Computed values

1. Ba5P2OS (space group Cmc21): r2SCAN+rVV10 and r2SCAN dominant Raman mode frequency 82 cm⁻¹, percent area of the most intense Raman band 14, absolute Raman scattering efficiency of the strongest line 470 ×10⁻⁹ per cm per sr, combined scattering efficiency of all Raman-active modes 3400 ×10⁻⁹ per cm per sr, average ion-clamped dielectric constant 6.64
2. MgCa₂Li₄Si₂N₆ (space group C2/m): r2SCAN dominant Raman mode frequency 601 cm⁻¹, percent area of the most intense Raman band 13, absolute Raman scattering efficiency of the strongest line 46 ×10⁻⁹ per cm per sr, combined scattering efficiency of all Raman-active modes 360 ×10⁻⁹ per cm per sr, average ion-clamped dielectric constant 4.44